According to HISS, a Si dangling bond (backed by three O) with P in place of the Si near the interface of SiO2 on Si(110) (4.3 Å into the amorphous SiO2 from interface 2) (remark: one site in one model; not checked against measurements) has a passivation reaction energy (negative if exothermic) exchanging atoms with black P and Si (Fermi level at mid-gap of Si) of 1.04 eV. According to r2SCAN+rVV10//rev-vdW-DF2, the reaction SiH2I2* → SiHI2* + H* on Mo(111) (remark: the same calculation in rev-vdW-DF2 missed its lab check; the path may rise further; it probably has a faster way to split; only an estimate, as no saddle converged) has an activation energy from the adsorbed reactant of 0.55 eV and a transition-state energy referenced to the vapor-phase reactant of -0.82 eV. At the LAK on r2SCAN geometries level, a Zn atom (bonded to 4 O; 3.75 Å from the defect) at an O vacancy holding one H (charge +1; as H on metal; the missing O was bonded to 2 Ga and 1 Zn; nearest metals Ga at 1.8 Å, Zn at 2.0 Å, Ga at 2.8 Å, In at 2.9 Å and In at 3.4 Å) in InGaZnO4 in the amorphous phase (remark: such values missed their lab check; a learned potential made the glass; includes a lasting rearrangement of the glass) shows a ⁶⁷Zn quadrupole coupling constant (C_Q) of 17.6 MHz. According to ωB97M-V/C-PCM//B3LYP-D4, the aqueous cleavage of the Sn-O bond of Sn(OH)3-OSn(OH)2CH3 (a cluster model of a tin-oxo resist) by H3PO4 (3 further explicit waters, etchant at 1 mol/L, a path on which the metal first binds the new group) (remark: this method missed its lab check; no saddle was found, so a constrained structure stands in for it; in ωB97M-V/SMD it lies below a neighboring minimum, so is no barrier from that side; includes the metal's uptake of water; the metal may hold too few waters; forms with a further bridge, which can be much lower, were left out) has a Gibbs energy at 25 °C of the second transition state, where the tin–oxygen bond breaks, referenced to infinitely separated reactants of -38.0 kJ/mol.